{"formula": "TlBeF3", "sg": "Pnma", "xc": "PBE", "calculated least direct gap [eV]": 4.95}